First-principles data

## monoclinic La8In (C2/m)
DFT-r2SCAN results
reflectivity (450 nm): 69 %
reflectivity (550 nm): 72 %
reflectivity (633 nm): 70 %
reflectivity (650 nm): 70 %

## monoclinic Rb2Na(O2)4 (C2/m)
DFT-r2SCAN results
reflectivity (450 nm): 3 %
reflectivity (550 nm): 2 %
reflectivity (633 nm): 1 %
reflectivity (650 nm): 1 %

## tetragonal SrPt3As (I4mm)
DFT-r2SCAN results
reflectivity (450 nm): 51 %
reflectivity (550 nm): 46 %
reflectivity (633 nm): 53 %
reflectivity (650 nm): 53 %

## monoclinic ScNbS4 (C2/m)
r²SCAN+rVV10 results
reflectivity (450 nm): 33 %
reflectivity (550 nm): 39 %
reflectivity (633 nm): 42 %
reflectivity (650 nm): 42 %